compound	symmetry	system	lab value	functional	remark	result
FeRuAg₂O₈	No. 82	-	-	MACE-MPA-0 (machine-learned potential)	-	cell volume per atom 12 Å³ per atom
TiAl3-type Pd3In	I4/mmm	Hg substituting for In, 1 in 8	-	DFT-PBEsol	-	density of states within about 0.4 eV of the Fermi energy 0.630 states/eV per atom
TiAuAl	No. 194	(112̄0) slab, film 8.8 angstroms in thickness	-	r2SCAN+D3(BJ)+SOC	-	calculated band gap Eg 0.0 eV
InGa2Al4P7	Imm2	-	-	DFT-PBEsol	-	calculated largest energy gap near the Fermi level 1.325 eV; calculated energy of the lowest unoccupied state relative to the highest occupied state 1.325 eV
YbAl₂Si₂	No. 164	-	-	MS-PBEl	doubtful: it includes the strain energy of another functional's geometry	formation energy from the elements -0.3 eV/atom
GeTe	No. 166	ultrathin sheet, 3 monolayers	GeTe (R3m): electron affinity = 4.2 eV (2e+20 carriers per cm³, from Al-Al2O3-GeTe junction, tunnelling)	rVV10	-	electron affinity 4.4 eV
La₃B₄	No. 71	(100) slab, film 7.9 angstroms in thickness	-	DFT-PBEsol	-	electron work function 2.7 eV
Mn₂Ga₅	-	thin (100)-oriented layer, ~9 Å thick	-	DFT-PBEsol	-	lattice parameter a 2.648 Å; length of lattice vector b 8.651 Å; average nearest-neighbor distance ⟨dNN⟩ 2.538 Å; thickness t measured between outermost atomic centres 8.073 Å
MnRu5Al10	I4mm	-	-	DFT-PBEsol	-	formation energy from the elements -0.6 eV/atom
Au₃Zn₁₃	No. 38	neutral gold-on-zinc antisite (Au(Zn)) (site 4 of 7), in the gold-rich limit, using a cell of 32 atoms	-	hybrid DFT (HSE06)	doubtful: it includes the strain energy of another functional's geometry	defect formation energy -0.6 eV
ZrCuAl₂	No. 123	-	-	DFT (r2SCAN)	-	lattice parameter a 4.045 Å; c 3.964 Å
ScHfAg	No. 62	(110) slab, film 8.5 angstroms in thickness	-	WC	-	density of states within about 0.2 eV of the Fermi energy 1.009 states/eV per atom
MoO₂Cl₂	-	nitrogen-on-oxygen substitution (N(O)) (site 2 of 2) in a sheet, site fraction 1/8	-	DFT (r2SCAN)	-	substitutional energy 4.6 eV
ZrPtPdIn	No. 216	germanium-on-indium substitution (Ge(In)), site fraction 1/8	-	DFT-PBEsol	-	density of states within about 0.4 eV of the Fermi energy 0.548 states/eV per atom
CuTiGe	No. 186	-	-	OFR2	-	density of states within about 0.2 eV of the Fermi energy 0.458 states/eV per atom
GdAlO₃ perovskite	-	(100) slab, film 8.0 angstroms in thickness	-	HSE12s	-	ionization potential 7.4 eV
NiAg₇Al₈	No. 221	-	-	DFT (r2SCAN)	-	density of states within about 0.4 eV of the Fermi energy 0.353 states/eV per atom
AuHg₂InS₄	No. 31	-	-	DFT (r2SCAN)	-	calculated band gap Eg 1.2 eV
BaMg₂AgZn	No. 107	-	-	r2SCAN+SOC	-	formation energy from the elements -0.2 eV/atom
Ti₂NbVO₈	No. 71	ruthenium-on-titanium substitution (Ru(Ti)), site fraction 1/8	-	DFT-PBEsol	-	density of states within about 0.4 eV of the Fermi energy 0.317 states/eV per atom; near-EF spin polarization 72.06 %; net spin magnetisation per cell 5.984 μB; largest single-site spin moment (m_max) 1.150 μB
HfIrCuAl	No. 216	-	-	PET-OMAD-S (machine-learned potential)	-	formation energy from the elements -0.6 eV/atom
InAlSb₂	No. 115	(100) slab, film 6.7 angstroms in thickness	-	DFT (r2SCAN)	-	ionization potential 4.9 eV
Ca₂PtPd₃Si₄	No. 115	neutral platinum-on-silicon antisite (Pt(Si)) (site 1 of 3), 40 atoms per supercell	-	WC	-	density of states within about 0.4 eV of the Fermi energy 0.471 states/eV per atom
Pt₇Ag₅	No. 10	-	-	hybrid DFT (HSE06)	-	density of states within about 0.4 eV of the Fermi energy 0.573 states/eV per atom
LaIr2SnSb	P4/nmm	(100) surface, 8.8 Å film	-	rev-vdW-DF2	-	electron work function 4.2 eV
SrScHfPt₂	No. 119	(100) slab, film 9.1 angstroms in thickness	-	r2SCAN+SOC	-	density of states within about 0.2 eV of the Fermi energy 0.974 states/eV per atom
NbCoP	No. 62	(100) slab, film 6.1 angstroms in thickness	-	DFT-PBEsol	-	electron work function 4.7 eV
VSe₂H	-	neutral missing selenium atom (Va(Se)) in a sheet, 48 atoms per supercell	-	DFT (r2SCAN)	-	thickness t measured between outermost atomic centres 3.375 Å; average displacement of first-nearest-neighbor atoms away from the defect site -0.308 Å; maximum change in position of a host atom 0.668 Å
CdI2-type NiO₂	-	-	-	HSE06+D3(BJ)	-	calculated largest energy gap near the Fermi level 2.437 eV; calculated energy of the lowest unoccupied state relative to the highest occupied state 2.437 eV
WIrNi₄	No. 216	-	-	DFT (r2SCAN)	-	lattice parameter a 6.539 Å; theoretical density 14.51 g cm⁻³; average nearest-neighbor distance ⟨dNN⟩ 2.445 Å; average distance between Ir and its 16 nearest neighbours 2.741 Å
Zr2TiPd2Ni2As4	P1	neutral As-on-Ni antisite (site 1 of 2), 33-atom cell	-	r2SCAN+rVV10	-	calculated energy of the lowest unoccupied state relative to the highest occupied state 0.000 eV
CaAl2S4	I422	Ba substituting for Ca, 1 in 4	-	optPBE-vdW	-	substitutional energy -0.6 eV